Computed values

reaction intermediate for the protolytic cleavage SiHCl(NH2)2 + NH3 → SiH(NH2)3 + HCl (gas phase), singlet spin state, no reacting bonds other than H–N (old) and Si–N (new) by ωB97X-D3(BJ) -> Si-Cl bond length (bond that breaks during the reaction) 3.22 Å, Mayer bond order (MBO) of the Si–Cl bond cleaved during the reaction 0.12, H-N bond length (bond that breaks during the reaction) 1.10 Å, Mayer bond order (MBO) of the H–N bond cleaved during the reaction 0.73, d(Si–N) for the bond formed by the reaction 1.85 Å, bond order (Mayer) of the Si–N bond formed on going from reactants to products 0.83
the gas-phase oxidative addition IrCl(CO)3 + SiH2Cl2 → Ir(SiH2Cl)Cl2(CO)3 by ωB97X-D3(BJ) -> d(Si–Cl) of the broken bond in the product 2.98 Å, Mayer bond order between the formerly bonded Si and Cl atoms in the product 0.14, Ir-Si distance in the product (new bond) 2.38 Å, MBO of the newly formed Ir–Si bond in the product 0.74, Ir-Cl distance in the product (new bond) 2.36 Å, MBO of the newly formed Ir–Cl bond in the product 0.72
YCl3 + SiH2Cl2 → YHCl2 + SiHCl3 TS (ligand exchange, gas phase), 2-step reaction in the singlet state, step 1 by ωB97X-D3(BJ) -> d(Si–Cl) for the bond formed by the reaction 2.32 Å, bond order (Mayer) of the Si–Cl bond formed on going from reactants to products 0.70
GeH2Cl2 + SiH4 → GeH3Cl + SiH3Cl TS (ligand exchange, gas phase), on the singlet potential energy surface by ωB97X-D3(BJ) -> Si-Cl distance (forming bond) 2.52 Å, forming-bond Si-Cl Mayer BO 0.48
the first transition state in the aqueous cleavage of the Si-Cl bond of Si(SiH3)3-Cl (a cluster model of silicon after a halogen's etch) by HF2⁻, 3 further explicit waters, etchant at 1 mol/L, associative path; at this point: Si-F forms by B3LYP-D4/C-PCM -> Si-Cl bond distance (bond to the leaving group) 2.268 Å, abs(ν_imag) 57 cm⁻¹, Si-F distance (forming bond) 2.215 Å, entering group–reaction centre–leaving group angle 180 °
gas-phase reaction SiHCl(CH3)2 + HCl → SiHCl2CH3 + CH4 by ωB97X-D3(BJ) -> interatomic distance R(Si-Cl) of the newly created bond in the first product 2.05 Å, MBO(Si–Cl) for the new bond in the first product 1.16, Si Hirshfeld charge (first product) 0.36 e, newly formed H–C bond distance in product 2 1.10 Å, Mayer bond index for the H-C bond formed in the second product 1.00
product-side complex on the gas-phase ligand-exchange pathway from RhCl3 + SiH(CH3)3 to RhHCl2 + SiCl(CH3)3, 2S+1 = 1 by ωB97X-D3(BJ) -> d(Si–Cl) for the bond formed by the reaction 2.15 Å, bond order (Mayer) of the Si–Cl bond formed on going from reactants to products 0.81
the reactant complex of the gas-phase ligand exchange RuHCl(CO)3 + SiH4 → RuH2(CO)3 + SiH3Cl, singlet by ωB97X-D3(BJ) -> d(Si–Cl) for the bond formed by the reaction 3.05 Å, bond order (Mayer) of the Si–Cl bond formed on going from reactants to products 0.09